DFT results

When Zn$_{2}$CaPSb (Pmmm, #47) is calculated with PET-OMAD-S (machine-learned potential), the volume is 22.1 Å³/atom.